Simulation summary

Within DFT-r2SCAN, interstitial Ge in amorphous Ta2O5 (defect charge +2, EF at mid-gap, mean over cells (lowest-energy site in each)) (remark: not checked against measurements; a learned potential made the glass) is found to have a solution energy (against bulk Ge) of -0.73 eV and a solution energy (against a free Ge atom) of -4.61 eV.
Within r2SCAN+rVV10//rev-vdW-DF2, CO* → C* + O* over Si-terminated NbSi2(10-12) bearing 13.7 Si adatoms/nm² (1.53 nm² surface supercell) (remark: the same calculation in rev-vdW-DF2 missed its lab check on clean surfaces' barriers; the surface itself rearranges; the layer has a lower arrangement that the search missed) is found to have an activation barrier from the adsorbed reactant of 0.91 eV.
A Ta atom (in Cl4Ta; bonded to 4 Cl, and to O of the surface) of the adsorbed product of the step O-H* + TaCl5 → O-TaCl4* + HCl on amorphous Ta2O5 surface at a coverage of 4.7 OH per nm² (adsorbed at an areal density of 0.79/nm²) was studied in HSE06 ΔSCF on r2SCAN+rVV10 geometries (remark: not checked against measurements; one small patch, and a learned potential made the glass; the surface is metastable, as it has a lower form; the product may have lower forms; less sure for a transition metal in a compound), where its core-level Ta 4f7/2 binding-energy shift (relative to Ta bonded to 5 Cl in gaseous TaCl5) equals -2.42 eV.
Within PBEsol ΔSCF on r2SCAN+rVV10 geometries, an F atom (in F5W; bonded to W; accepting 2 H bonds from N; one of 4 alike) of reacted WF6 (split into F5H2NW (with NH2 from the slab, on N) and F (on Al)) on (NH2 + H)/AlN(10-10) (one Al-NH2 bond per top Al, one N-H bond per top N) (adsorbed at an areal density of 1.08/nm²) (remark: its lab check passed, but had no case like this; other products may be lower) is found to have a core-level F 1s binding energy (from the vacuum level of the adsorbate-free surface, calibrated to one measured line) of 689.17 eV.
Within DFT-HSE06, the vacancy-Si pair (V_O–Si_Hf) in hafnon (HfSiO4) (charge +1, spin 1/2, about Cs symmetry, nucleus: O with 2 Si at 1.65 to 1.98 Å and 1 Hf at 2.25 Å, 3.98 Å from the atom with the most spin) (remark: this charge is never the stable one) is found to have a principal ¹⁷O hyperfine value (smallest in size) of -5.23 MHz, a principal ¹⁷O hyperfine value (middle in size) of -5.37 MHz, a principal ¹⁷O hyperfine value (largest in size) of -8.32 MHz and a core-polarization part of the isotropic ¹⁷O hyperfine coupling of 0.53 MHz.
a single Mo adatom on 3% biaxially tensile-strained Pt(111) was studied in RPBE (remark: not checked against measurements), where its hopping diffusion barrier in the easiest direction equals 0.590 eV.
Within G0W0@ωB97X-D3(BJ)//ωB97X-D3(BJ), gaseous SbH2Et (name: ethyldihydridoantimony) (remark: not checked against measurements) is found to have a binding energy of occupied level 8 (counted from the highest, with levels of like energy grouped) of 17.8 eV, a binding energy of occupied level 9 (counted from the highest, with levels of like energy grouped) of 20.5 eV and a binding energy of occupied level 10 (counted from the highest, with levels of like energy grouped) of 24.3 eV.
One Kr atom in non-crystalline InGaZnO4 (single-cell bottleneck, center-to-nearest-atom distance 1.62 Å in the pristine glass, closest approach 2.59 Å between Kr and Zn) was studied in r2SCAN on r2SCAN+rVV10 geometries (remark: not checked against measurements; a learned potential made the glass; bonds of the glass change; a lower path may be missing), where its barrier to permeation (highest point of the easiest path through the glass, relative to the free gas) equals 4.83 eV and its barrier to diffusion (highest point of the easiest path through the glass, relative to the lowest site) equals 2.59 eV.
A C atom (in C8H24N4Ta; bonded to 3 H and N; one of 8 alike) of reacted Ta(NMe2)5 (split into C8H24N4Ta (on Mo and O) and C2H6N (on Mo)) on O-covered Mo(110) (0.50 ML, threefold sites, 2×1) (adsorbed at an areal density of 0.89/nm²) was studied in RPBE ΔSCF on r2SCAN+rVV10 geometries (remark: not checked against measurements; other products may be lower), where its core-level C 1s binding-energy shift (relative to C bonded to 3 H and N in gaseous Ta(NMe2)5, after adding the adsorbate-free surface's work function) equals -0.26 eV.
An O atom (neighbours Zn at 2.00 Å (which has 3 O), Zn at 2.02 Å (4 O), In at 2.11 Å (4 O), In at 2.31 Å (6 O); 2.66 Å from the defect) at an O vacancy (charge 0; the missing O was bonded to 2 In and 2 Zn; nearest metals In at 1.8 Å, Zn at 1.8 Å, Zn at 2.5 Å, In at 2.7 Å and Zn at 3.1 Å) in amorphous In-Zn oxide (In:Zn = 1:2) was studied in HSE06 on r2SCAN geometries (remark: such values missed their lab check; a learned potential made the glass), where its quadrupole coupling C_Q of ¹⁷O equals -1.88 MHz and its field-gradient asymmetry η equals 0.40.
Within DFT-HSE06, an As atom (bonded to 1 Si at 2.42 Å, 1 Ga at 2.49 Å and 1 In at 2.67 Å; bonded to the added Si; 0.6 Å into the In0.5Ga0.5As from the interface) at a Ga dangling bond (backed by three As) with Si in place of the Ga (charge +1; spin moment 1 μB; 1.0 Å into the In0.5Ga0.5As from the interface) in a stack of Al2O3 on In0.5Ga0.5As(110) (remark: one small model of the interface; the alloy is an ordered stand-in) is found to have an intrinsic-atomic-orbital (IAO) charge of As (ground state) of -0.24 e.
Within r2SCAN ΔSCF on r2SCAN+rVV10 geometries, an O atom (in C2H5O; bonded to C, and to C of the surface) of reacted EtOH (split into C2H5O (on C) and H (on C)) on clean, symmetrically dimerized (2×1) diamond(100) surface (adsorbed at an areal density of 0.99/nm²) (remark: other products may be lower) is found to have a core-level O 1s binding energy (from the vacuum level of the adsorbate-free surface, calibrated to one measured line) of 537.89 eV.
Within optB88-vdW//rev-vdW-DF2, the reaction HfH(cyclo[CCHCHCHCH])Cp(NH)Cl* → HfH(cyclo[CCHCHCHCH])(NH)Cl* + (Cp)* on Hf/N-terminated HfN(100) (remark: the same calculation in rev-vdW-DF2 missed its lab check) is found to have an activation barrier from the adsorbed reactant of 1.50 eV.
a 6-layer stack of BN in Ab Ca Ab Ca Ab Bc stacking (stacking listed bottom to top, anions in uppercase) was studied in HSE06-D3(BJ) on r2SCAN+rVV10 geometries (remark: not checked against measurements), where its electrostatic potential step (vacuum above minus below) equals 117.4 mV and its out-of-plane 2D polarization (positive upward) equals 1.039 pC/m.
Within DFT-r2SCAN, an In-on-P antisite defect (In_P) in cubic InP (No. 216) (net magnetization 2 μB (q = 0), 1 μB (q = -1)) (remark: such energies were too low in their lab check) is found to have a vertical photoionization energy (electron release from charge -1) of 0.46 eV, a vertical emission energy if radiative (hole capture at charge -1) of 0.57 eV and a vertical photoionization energy (hole release from charge 0) of 1.01 eV.
the product complex of the gas-phase ligand exchange PtHCl(CO)2 + AlH3 → PtH2(CO)2 + AlH2Cl (singlet) was studied in PBE0-D3(BJ)//ωB97X-D3(BJ) (remark: not checked against measurements), where its enthalpy at 298 K relative to the separated reactants equals -195.1 kJ/mol.
Within PBE0-D3(BJ) on r2SCAN+rVV10 geometries, the reaction Nb-O + NH3 → Nb-NH2 + H-O of one molecule with one Nb-O bond in non-crystalline Nb2O5 (single 3.39 Å bond picked for low TS energy, attacked Nb 5-fold coordinated by O, leaving O 2-fold coordinated by Nb with its other bonds at 113° and 134° to this one) (remark: barely checked against measurements; a learned potential made the glass; other bonds change too; probably about 0.2 eV too low, to judge by coupled cluster on molecules; the search is unsure in glasses with a metal; includes the molecule's move from another atom, where it may react more easily; the attacked bond doesn't fully break) is found to have an activation barrier (from the molecule's lowest state beside the bond) of 0.99 eV.
the reaction intermediate for cleavage of the In–N bond in InCl2(H2O)-NHIn(OH)2(H2O) (InN cluster model) by HCl in aqueous solution (3 further explicit waters, etchant at 1 mol/L, its parts already together, a path on which the metal first binds the new group; at this point: with the bond whole and a new group other than water on the metal) was studied in ωB97M-V/SMD//B3LYP-D4, where its In-N Wiberg bond order (bond to the leaving group) equals 0.41, its intrinsic atomic orbital charge on the central In equals 1.20 e and its intrinsic atomic orbital charge on the leaving N equals -1.00 e.
Within DFT-HSE06, Ca on Al's site in rhombohedral LaAlO3 (R-3c) (remark: r2SCAN misplaces the host's 4f levels; a charge may not be stable; the host's gap may be too narrow; not checked against measurements) is found to have a transition level above valence band (0/-1) of 0.58 eV and a transition level below conduction band (0/-1) of 4.90 eV.
Within r2SCAN-D4//ωB97X-D3(BJ), the gas-phase reaction HfH(CH3O)3 + H2 → HfH2(CH3O)2 + CH3OH (remark: the same calculation in ωB97M-V missed its lab check on activation energies; the saddle lies below the separated products) is found to have an activation enthalpy at 298 K (from separated reactants, singlet path) of 124.3 kJ/mol.
Cr on Ga's site in zinc-blende GaAs (F-43m) (neutral, 3 unpaired electrons) was studied in PBEsol (partly with r2SCAN force constants) + T-matrix and Boltzmann transport (remark: the same calculation in r2SCAN missed its lab check; leaves out scattering by the defect's spin or reorientation; rough, as its electronic state depends on the k-points), where its lattice thermal conductivity at 300 K (1e17 defects/cm³) equals 35.6 W/(m K), its lattice thermal conductivity at 300 K (1e18 defects/cm³) equals 33.4 W/(m K), its lattice thermal conductivity at 300 K (1e19 defects/cm³) equals 26.5 W/(m K), its lattice thermal conductivity at 300 K (1e20 defects/cm³) equals 14.8 W/(m K) and its lattice thermal conductivity at 300 K (1e21 defects/cm³) equals 5.35 W/(m K).
Within rev-vdW-DF2, Al(CH3)Cl(ads) → AlCl(ads) + CH3(ads) on η2-phase CuAl(001), Al/Cu-terminated, Miller indices referred to axes b < c < a is found to have a Al-C distance in the transition state (breaking bond) of 3.05 Å, a magnitude of the transition state's imaginary frequency (rigid slab) of 19 cm-1, a net Bader charge on the adsorbate in the transition state of -0.88 e and a zero-point correction to the forward barrier of -0.02 eV.
Y-substituted Pbca HfO2 (antipolar orthorhombic), Y/(all cations) = 6.25%, compensating O vacancy site fraction = 1.56% (-3% biaxial strain relative to the polar phase's (001) plane, lowest-energy orientation for this phase, one Hf30Y2O63 SQS cell) was studied in DFT (LDA) (remark: not checked against measurements), where its energy relative to the polar Pca21 film equals -81.1 meV per formula unit.
An O atom (bonded to 2 Ga and 1 Zn; 3.04 Å from the defect) at an O vacancy holding one H (charge +1; as H on metal; the missing O was bonded to 2 Ga and 1 Zn; nearest metals Ga at 1.8 Å, Zn at 2.1 Å, Ga at 2.7 Å, Ga at 3.6 Å and Ga at 3.6 Å) in a-GaZnO (Ga:Zn = 2:1) was studied in DFT-r2SCAN (remark: such values missed their lab check; a learned potential made the glass), where its quadrupole coupling C_Q of ¹⁷O equals 6.61 MHz and its field-gradient asymmetry η equals 0.30.
Within optB88-vdW on rev-vdW-DF2 geometries, an ordered monolayer of the phosphonic acid C10H6F17O3P (R-PO(OH)2 → RPO3H* + ½ H2, R = 1H,1H,2H,2H-perfluorodecyl) on adsorbate-free RuAl(110) (packing density 2.28 molecules/nm², 2 per supercell) (remark: not checked against measurements; r2SCAN+rVV10's magnetism here may be an artefact; noisy by about 0.05 eV) is found to have a work function of the uncoated surface of 4.93 eV.
Within r2SCAN+rVV10, a lone W adatom on stepped Os(0001) at the B step (triangular microfacet) (remark: this method missed its lab check on barriers) is found to have a hopping barrier on the upper terrace of 0.763 eV, a hopping barrier along the step's foot of 1.130 eV, a barrier for descending the step by a hop, from its upper edge of 0.953 eV, a Ehrlich-Schwoebel barrier by a hop (descent saddle less terrace saddle) of 0.383 eV, a barrier for descending the step by exchange, from its upper edge of 1.004 eV and a Ehrlich-Schwoebel barrier by exchange (descent saddle less terrace saddle) of 0.433 eV.
Within DFT-r2SCAN, an O vacancy with one H 4.0 Å away (charge 0; as H on metal; the missing O was bonded to 1 Ga and 3 Zn; the metals nearest to the vacant site are Zn at 1.6 Å, Zn at 1.7 Å, Zn at 1.8 Å, Zn at 3.5 Å and Zn at 3.5 Å) in amorphous InGaZnO_x (In/Ga/Zn molar ratio 1/3/6) (remark: not checked against measurements; a learned potential made the glass; this form is never the stable one in HSE06) is found to have a standard deviation of the whole ESR pattern from In, Ga and H hyperfine splittings of 5.8 mT, a standard deviation of the whole ESR pattern from In, Ga and H hyperfine splittings (without the nucleus that adds most) of 2.6 mT and a participation ratio of the spin (as a share of a cell of about 150 atoms) of 0.047.
Within r2SCAN+rVV10, a bilayer of GaSe-type GaInS2 (S-In-Ga-S from the bottom) on GaSe sliding from AbbA BaaB to AbbA CbbC stacking (site letters run upward, cations lowercase and anions uppercase, layers constrained to equal in-plane lattice constants) (remark: not checked against measurements; the shear stress is rough) is found to have a peak interlayer shear stress (out of AbbA BaaB stacking) of 299 MPa.
A Ga atom (bonded to 4 O; 3.11 Å from the defect) at interstitial H (charge -1; as H on metal; nearest metals Ga at 1.6 Å, Ga at 1.7 Å, Ga at 2.8 Å, Ga at 3.0 Å and Ga at 3.1 Å) in a-GaZnO (Ga:Zn = 5:1) was studied in DFT-r2SCAN (remark: not checked against measurements; a learned potential made the glass; usually not the lowest form at this charge; without the cell's charged background, about 0.2 eV higher per unit of positive charge; with the core hole its sign may differ), where its initial-state Ga 1s binding-energy shift (relative to its element's mean in the defect-free film) equals -0.13 eV and its initial-state Ga 1s binding-energy shift (relative to the same atom without the defect) equals -0.18 eV.
An ordered monolayer of the amine C10H6F17N (R-NH2 → RNH2*, R = 1H,1H,2H,2H-perfluorodecyl) on bare Ru(0001) surface (packing density 3.17 molecules/nm², 2 per supercell) was studied in r2SCAN+rVV10 on rev-vdW-DF2 geometries (remark: not checked against measurements), where its reaction energy per molecule (from the uncoated surface and the gas, negative if favourable) equals -2.11 eV and its work function of the uncoated surface equals 5.18 eV.
An O atom (bonded to 2 In and 1 Ga; 2.84 Å from the defect) at an O vacancy holding two H (charge +2; as one H on metal and a hydroxyl; the missing O was bonded to 2 Ga and 1 Zn; nearest metals Ga at 1.8 Å, Zn at 1.9 Å, Ga at 2.8 Å, Ga at 3.2 Å and In at 3.5 Å) in amorphous In-Ga-Zn oxide (In:Ga:Zn = 10:1:1) was studied in HSE06 on r2SCAN geometries (remark: such values missed their lab check; a learned potential made the glass), where its quadrupole coupling C_Q of ¹⁷O equals 5.12 MHz.
Within LAK on r2SCAN geometries, a Ga atom (bonded to 4 O; 3.85 Å from the defect) at an O vacancy (charge +2; the missing O was bonded to 3 Ga; nearest metals Ga at 2.1 Å, Ga at 2.3 Å, Ga at 2.7 Å, Ga at 2.7 Å and Ga at 3.8 Å) in amorphous In-Ga oxide (In:Ga = 1:5) (remark: such values missed their lab check; a learned potential made the glass) is found to have a quadrupole coupling C_Q of ⁷¹Ga of -21.9 MHz.